DFT results

Interstitial H in Cu3PS4 (Pmn21) was studied in HSE06 (remark: further charges may be stable), where its (+/-) level relative to the valence band maximum equals 0.63 eV and its (+/-) level's depth below the conduction band minimum equals 1.61 eV. Within r2SCAN with HSE06 band edges, As on Se's site in Nb2Pd3Se8 (Pbam) (site 4g at 0.03 0.84 0, in the growth that favours it most) is found to have a defect formation energy of the +1 charge state for E$_{F}$ at the valence band edge of 1.52 eV, a defect formation energy of the 0 charge state for E$_{F}$ at the valence band edge of 1.20 eV and a defect formation energy of the -1 charge state for E$_{F}$ at the valence band edge of 1.63 eV. Within r²SCAN, triclinic Zr$_{3}$(AsO$_{4}$)$_{4}$(O$_{2}$)$_{2}$(010) surface (P-1, triclinic) (terminated by O over O and O) is found to have an E$_{surf}$ of 0.53 J/m2. PtSeS (R-3m) was studied in r2SCAN+rVV10, where its layer thickness z$_{max}$ − z$_{min}$ from atomic coordinates equals 2.58 Å, its layer strain upon isolation from the bulk equals -0.6 %, its interlayer spacing in the crystal equals 5.37 Å and its closest atomic contact between neighboring layers equals 3.25 Å. The (V$_\text{Sn}$–V$_\text{O}$) defect complex in cassiterite (SnO$_{2}$) was studied in r²SCAN (remark: v_O–v_Sn can rearrange into a lower defect), where its metastable (0/-) level relative to the valence band maximum equals 0.63 eV. The V$_\text{Se}$ defect in tetragonal Ag$_{2}$MgSnSe$_{4}$ (I-4, tetragonal) was studied in DD-RSH-CAM (remark: further charges may be stable), where its (2+/+) level relative to the valence band maximum equals 0.48 eV, its (2+/+) level's depth below the conduction band minimum equals 1.28 eV, its (+/0) level relative to the valence band maximum equals 0.56 eV and its (+/0) level's depth below the conduction band minimum equals 1.21 eV. Within r²SCAN, the (100) surface of AgAlO2 (Pna21) (ending in O over AgAl, from the bulk band edges) is found to have a valence band maximum below the vacuum level of 6.08 eV. The Sn$_\text{Sb}$ defect in triclinic WSb$_{2}$O$_{6}$ (P-1, triclinic) (Wyckoff 2i, x = 0.38, y = 0.92, z = 0.33, growth conditions giving the defect its lowest formation energy) was studied in r2SCAN with HSE06 band edges, where its defect formation energy E^f for a mid-gap Fermi level equals 1.65 eV. The Be$_\text{B}$ defect in monoclinic Al$_{7}$BN$_{8}$ (Cm, monoclinic) was studied in r2SCAN with HSE06 band edges (remark: further charges may be stable), where its ZPL of the conduction-band-to-defect transition (initial charge state 0) equals 4.02 eV, its reorganisation energy λ for electron capture by a centre of charge 0 equals 1.05 eV, its mean phonon energy ħω for electron capture at q = 0 equals 69 meV, its lower bound on the electron–phonon coupling strength (Huang–Rhys S) for electron capture at defect charge 0 equals 15.1, its classical barrier for electron capture by multiphonon emission at a center of charge 0 equals 2.11 eV and its emission maximum assuming radiative electron capture by a center of charge 0 equals 2.98 eV. Within r2SCAN+rVV10 with HSE06 band edges, the V$_\text{Rb}$ defect in orthorhombic Rb$_{2}$Pd$_{3}$Se$_{4}$ (Fddd, orthorhombic) is found to have a (0/-) level relative to the valence band maximum of 0.42 eV and a (0/-) level's depth below the conduction band minimum of 1.21 eV. Interstitial H in Ba2CaPd3O6 (Fmmm) (in the growth that favours it most) was studied in r2SCAN with HSE06 band edges (remark: further charges may be stable), where its defect formation energy of the +1 charge state for E$_{F}$ at the valence band edge equals -0.21 eV, its defect formation energy of the 0 charge state for E$_{F}$ at the valence band edge equals 1.57 eV and its defect formation energy of the -1 charge state for E$_{F}$ at the valence band edge equals 4.04 eV. Within r2SCAN with HSE06 band edges, the H$_\text{i}$ defect in tetragonal AgCd$_{2}$AlO$_{4}$ (I-42m, tetragonal) (equilibrated with the crystal's decomposition phases) is found to have a defect formation energy of the +1 charge state for E$_{F}$ at the valence band edge of -0.53 eV and a defect formation energy of the 0 charge state for E$_{F}$ at the valence band edge of 0.81 eV. Within r2SCAN+U, monoclinic ZrVO$_{4}$(001) surface (C2/m, monoclinic) (terminated by O over O and ZrV, from the bulk band edges) is found to have an EA of 4.94 eV. Within HSE06, O on N's site next to O on N's site in BN (F-43m) is found to have a net magnetic moment of the defect with charge +2 of 0 μ_B and a net magnetic moment of the defect with charge 0 of 0 μ_B. orthorhombic GaIrS(011) surface (Pmn2$_{1}$, orthorhombic) (terminated by S over Ir, from the bulk band edges) was studied in HSE06, where its valence band maximum below the vacuum level equals 5.74 eV. Within r2SCAN with HSE06 band edges, the Mg$_\text{Lu}$ defect in triclinic Lu$_{2}$Ge$_{2}$O$_{7}$ (P-1, triclinic) (2i site at (0.23, 0.45, 0.24)) (remark: further charges may be stable) is found to have a number of unpaired electrons (q = 0) of 1 and a number of unpaired electrons (q = -1) of 0.00. The B$_\text{Si}$ defect in tetragonal Ca$_{2}$SiB$_{2}$O$_{7}$ (P-42$_{1}$m, tetragonal) was studied in HSE06 (remark: further charges may be stable), where its (+/0) level relative to the valence band maximum equals 0.55 eV, its (+/0) level's depth below the conduction band minimum equals 7.17 eV, its (0/-) level relative to the valence band maximum equals 0.97 eV and its (0/-) level's depth below the conduction band minimum equals 6.75 eV. Within r²SCAN, a neutral Mg vacancy in Mg5MnRh6 (Cmmm) (site 2a at 0 0 0, Mg-rich) (remark: ends as Rh on Mg's site beside a vacancy of Rh) is found to have an energy of formation with atoms fixed at their unrelaxed positions of 3.59 eV and a net magnetic moment change Δμ of 1.2 μ_B. Within HSE06, the O$_\text{i}$ defect in orthorhombic Cd$_{3}$ZnO$_{4}$ (Pmn2$_{1}$, orthorhombic) is found to have a (+/0) level relative to the valence band maximum of 0.77 eV and a (+/0) level's depth below the conduction band minimum of 0.53 eV. monoclinic Ca$_{2}$SnO$_{2}$S$_{2}$(001) surface (C2/m, monoclinic) (terminated by S over Ca) was studied in r²SCAN, where its E$_{surf}$ equals 0.44 J/m2. The Se$_\text{i}$ defect in tetragonal Zn$_{2}$TeSe (I-42d, tetragonal) (in the growth environment that most promotes this defect) was studied in r2SCAN+rVV10 with HSE06 band edges (remark: further charges may be stable), where its defect formation energy of the +2 charge state for E$_{F}$ at the valence band edge equals 2.11 eV, its defect formation energy of the +1 charge state for E$_{F}$ at the valence band edge equals 2.28 eV, its defect formation energy of the 0 charge state for E$_{F}$ at the valence band edge equals 2.45 eV and its defect formation energy of the -2 charge state for E$_{F}$ at the valence band edge equals 7.20 eV. The Li$_\text{Zn}$ defect in double perovskite La$_{2}$ZnPtO$_{6}$ (in the growth environment that most promotes this defect) was studied in r2SCAN with HSE06 band edges (remark: further charges may be stable), where its defect formation energy of the 0 charge state for E$_{F}$ at the valence band edge equals 0.51 eV and its defect formation energy of the -1 charge state for E$_{F}$ at the valence band edge equals 0.94 eV. Within r2SCAN+rVV10, a hole trapped by its own lattice distortion in tetragonal Mg$_{2}$Cd$_{3}$Se$_{5}$ (I-4m2, tetragonal) (remark: no self-trapped carrier was found) is found to have an E$_{ST}$ of 0.00 eV. La vacancy in La2Zr2O7 (Fd-3m) was studied in r2SCAN with HSE06 band edges, where its (3+/2+) level relative to the valence band maximum equals 0.38 eV and its (3+/2+) level's depth below the conduction band minimum equals 5.23 eV.